Simulation summary

Formula  Space group  System  Theory  Remark  Result
Mn$_{2}$NiMoO$_{6}$  No. 146  -  r2SCAN-L  doubtful  density of states within about 0.2 eV of the Fermi level 0.578 states/eV per atom; spin polarisation near the Fermi level 2.73 %; largest spin moment on one atom 3.540 μB
V$_{2}$Sn  No. 139  under biaxial strain of -1% in the (100) plane  DFT-PBEsol  -  density of states within about 0.2 eV of the Fermi level 0.669 states/eV per atom; mean Fermi velocity 3.257 10⁵ m/s; energy relative to the unstrained cell 2.352 meV/atom; mean in-plane stress, positive in tension -2.524 GPa